| Crystal | Space group | Case | Method | Remark | Result |
|---|---|---|---|---|---|
| gaseous PMe2 | - | name: dimethylphosphorus | ωB97M-V without VV10//ωB97X-D3(BJ) | not checked against measurements | mean static electronic polarisability 8.19 Å^3 |
| quartz (SiO2) | P3_221, No. 154 | Cd incorporated on the Si sublattice, ground-state structure at each charge state q | HSE06 | the supercell may bias an open shell's anisotropy; not checked against measurements | dE_f/dε_∥ ((001) biaxial strain, tension positive, charge state -1, E_F = E_VBM) -121 meV/%; strain sensitivity of the defect formation energy under [100] uniaxial tensile stress, signed minimum over orientations (q = -1, Fermi level at VBM) -86 meV/%; max. dE_f/dε over orientations (uniaxial stress ∥ [100], tensile ε > 0, q = -1, E_F = E_VBM) -3 meV/% |
| (110) face of bare tungsten | - | ordered monolayer of the amine C18H39N (R-NH2 → RNH2*, R = octadecyl) | BEEF-vdW on rev-vdW-DF2 geometries | not checked against measurements; a small difference, which magnifies errors | incremental reaction energy per added molecule (3.54 → 4.04 nm⁻², negative if exothermic) -0.6 eV; incremental reaction energy per added molecule (4.04 → 4.72 nm⁻², negative if exothermic) -3.6 eV |
| bare Ru(0001) versus amorphous SiO2 with 4.1 Si-CH3 per nm² | - | initial uptake of tricarbonyl(trimethylenemethane)ruthenium after the inhibitor (dimethylamino)trimethylsilane (100 Pa; a full layer wherever it stays), precursor at 10 Pa | transition-state theory on optB88-vdW//r2SCAN+rVV10 (no better than guessing on published processes) | r2SCAN+rVV10 missed its lab check on sticking probabilities; first steps on ideal surfaces, not a film's selectivity; one patch of a glass that a learned potential made; the slab may have a lower form; this approach missed its lab check on selectivity; uptake on Ru(0001) is rough; uptake on methylated SiO2 may be too low | log10 of the uptake rate on Ru(0001) over that on methylated SiO2 (150 °C) 1.3; log10 of the uptake rate on Ru(0001) over that on methylated SiO2 (250 °C) 0.3; log10 of the uptake rate on Ru(0001) over that on methylated SiO2 (350 °C) -0.3 |